Compound	Symmetry	Theory	Result
KCu4AsS4	P21	r²SCAN	energy of formation -0.47 eV/atom
hexagonal U-Co-Sn compound UCoSn	P-62m, hexagonal	r²SCAN	electrons per atom (filled shells, U 6d) 2.9; band centre from the Fermi level (filled shells, U 6d) -2.69 eV; electrons per atom (filled shells, U 5f) 2.9; band centre from the Fermi level (filled shells, U 5f) -0.78 eV; electrons per atom (filled shells, Co 3d) 7.9; band centre from the Fermi level (filled shells, Co 3d) -1.88 eV
WNi3Rh	P21/m	r²SCAN	absorption of a small sphere in water (400 to 700 nm) 7.8 μm²/μm³; absorption of a small sphere in water (700 to 1350 nm) 3.1 μm²/μm³
tetragonal nickel arsenide (Ni6As)	P4/mmm, tetragonal	r²SCAN	resistivity times mean free path along worst axis 12.3 ×10⁻¹⁶ Ω m²
Ca5Ag2Au	I4/mcm	r²SCAN	unscreened plasma energy of free electrons 3.23 eV; least unscreened plasma energy over polarisations 2.99 eV; lowest plasmon 4.01 eV; width of clear window above plasmon 0.00 eV; plasmonic quality −ε1/ε2 at 633 nm 1.4; sunlight absorbed by an opaque piece 28 %
tetragonal Mg-Au-Bi compound Mg3Au2Bi	P4/mmm, tetragonal	r²SCAN	electrons per atom (filled shells, Au 5d) 9.8; band centre from the Fermi level (filled shells, Au 5d) -5.13 eV; electrons per atom (filled shells, Bi 6s) 1.9; band centre from the Fermi level (filled shells, Bi 6s) -11.09 eV; electrons per atom (filled shells, Bi 6p) 3.8; band centre from the Fermi level (filled shells, Bi 6p) -3.04 eV
monoclinic Co(AsF3)2(AsF6)2	P2_1/c, monoclinic	r2SCAN+U+rVV10	nearest neighbours (As–F) 1.71 Å; nearest neighbours (Co–F) 2.03 Å
tetragonal platinum copper germanide (Pt4Cu3Ge)	I4/mmm, tetragonal	r²SCAN	mean Bader basin volume (Pt) 17.1 Å³; mean Bader basin volume (Cu) 10.1 Å³; mean Bader basin volume (Ge) 11.2 Å³
Ca3IrSn3	C2/m	r²SCAN	shear modulus 28.3 GPa; Young's modulus 72.4 GPa; Poisson ratio 0.28; density 5.94 g/cm³; hydrostatic bulk modulus 54.7 GPa; universal anisotropy index 0.25
triclinic C11H12N4O3S	P-1, triclinic	r2SCAN+rVV10	distance to the next valence band 0.27 eV
orthorhombic V-Ni-Pt compound V2NiPt8	Immm, orthorhombic	r²SCAN	volume 14.9 Å³/atom
cubic Sr6Si2NCl	Fm-3m, cubic	r2SCAN+SOC	valence split off energy 0.036 eV; valence spin splitting 0.00 meV; valence spin splitting coefficient α 0.00 eV Å; conduction spin splitting 0.00 meV; conduction spin splitting coefficient α 0.00 eV Å
monoclinic La-Cu-Au compound LaCuAu11	C2/m, monoclinic	r²SCAN	electrons per atom (filled shells, Au 5d) 9.7; band centre from the Fermi level (filled shells, Au 5d) -4.44 eV
orthorhombic zinc scandium sulfide (ZnSc6S4)	Cmcm, orthorhombic	r²SCAN	states at the Fermi level per eV per atom of its element (Zn 3d) 0.020; states at the Fermi level per eV per atom of its element (Sc 3d) 0.93; states at the Fermi level per eV per atom of its element (S 3p) 0.053
tetragonal Zr-Fe-Pd compound Zr3Fe2Pd	P4/mmm, tetragonal	r²SCAN	net moment 0.00 μB/atom
tetragonal K4UO2(PO4)2	P4_2/nmc, tetragonal	r²SCAN	hole mass (in the ab plane) 11 m_e